Within r2SCAN+rVV10, cleavage on the (10-10) plane of S2Sn (P-3m1) (1T polytype) (remark: this method missed its lab check; leaves out plastic flow and lattice trapping) is found to have a Griffith mode-I fracture toughness (lowest over the crack front's directions) of 0.268 MPa m^0.5 and a Griffith mode-I fracture toughness (highest over the crack front's directions) of 0.378 MPa m^0.5.

Cleavage on the (001) plane of NbP (I41md) (in the NbAs structure) was studied in r²SCAN (remark: this method missed its lab check; r2SCAN probably overstates the clean faces' magnetism; the clean faces are a reconstruction, which may need heat to form; leaves out plastic flow and lattice trapping), where its Griffith mode-I fracture toughness (lowest over the crack front's directions) equals 0.93 MPa m^0.5 and its Griffith mode-I fracture toughness (highest over the crack front's directions) equals 0.95 MPa m^0.5.